Calculated properties

formula & space group & case & functional & remark & result \\
\hline
(314) tetragonal Nb7Ta surface & I4/mmm, tetragonal & - & DFT (r2SCAN) & - & surface energy per unit area 2.6 J/m^2 \\
rhombohedral BaTl2O2 & R-3m, rhombohedral & - & DFT (r2SCAN) & - & r2SCAN high-frequency relative permittivity 6.58 \\
monoclinic Sb3O2F5 & P2/c, monoclinic & - & HSE06+D3 & - & theoretical minimum vertical gap between the valence and conduction bands 4.96 eV; theoretical electronic band gap Eg with SOC included 4.92 eV; volumetric mass density 4.94 g/cm^3; formation energy ΔEcp relative to the most competing phases -3 meV per atom \\
tetragonal MoLa2O5 & P4/m, tetragonal & - & r²SCAN+U & - & E_form -3.2 eV per atom \\
monoclinic In3TlS5 & C2/m, monoclinic & - & r²SCAN, without spin-orbit coupling, over all directions & - & average electron effective mass 0.74 m_e \\
chalcopyrite MgSiAs2 & - & - & DFT (r2SCAN) & - & V/N 23 Å^3/atom \\
triclinic ReCd8Hg7Te8S8 & P1, triclinic & - & r²SCAN+rVV10 & - & volumetric mass density 6.74 g/cm^3 \\
Ti2V3C4 & C2/m & dilute Si solute & DFT (r2SCAN) & - & C-site substitutional solution enthalpy of Si 2.56 eV; heat of solution of silicon on the carbon sublattice at the solubility limit 3.63 eV; Si_C defect relaxation volume ΔV_rel 10.6 Å^3 \\
K3BiCd2O6 & C2/m & (131) surface & DFT (r2SCAN) & with the H2O split & Ead of H2O on a metal(loid) cation -1.13 eV; adsorption energy difference (H2O minus NH3) at a metal or metalloid cation site -0.60 eV \\
monoclinic Bi2O6S & C2/c, monoclinic & Co substitutional on Bi & r²SCAN, against HSE06's band edges & - & donor level below the CBM 3.12 eV; defect acceptor level above the valence band edge 1.50 eV; energy separation between the deepest defect level and the nearest band edge 1.50 eV \\
Cu3Ag4 & I4/mmm & (001) surface & DFT (r2SCAN) & - & r²SCAN adsorption energy of H 0.23 eV; energy of adsorption of OOH (r²SCAN meta-GGA) 3.666 eV; r2SCAN adsorption energy of H relative to that of OOH -3.43 eV \\
AlB2-type Zn2Sc & - & - & DFT (r2SCAN) & - & bulk modulus B0 86 GPa \\
tetragonal Zn5Se4S & I-4, tetragonal & neutral Zn-site vacancy & DFT (r2SCAN) & - & net magnetic moment of the vacancy supercell relative to the pristine supercell 0.64 μB \\
orthorhombic BiBr2F & Immm, orthorhombic & scheme: MBD-FI, parts: layers & HSE06 without dispersion (on r²SCAN+rVV10's structures) & - & exfoliation energy per unit area from dispersion-uncorrected HSE06 -1.9 meV/Å^2 \\
ScAg3Zn8 & P3m1 & - & DFT (LDA) & - & theoretical electronic band gap 0.0 eV \\
cubic CO2 & Pa-3, cubic & As interstitial & the study of a defect (r²SCAN+rVV10, against HSE06's band edges) & - & defect formation enthalpy at mid-gap EF under the growth conditions most favourable to the defect 3.85 eV; interstitial E_f at EF = Eg/2 (elemental chemical potential) 3.72 eV \\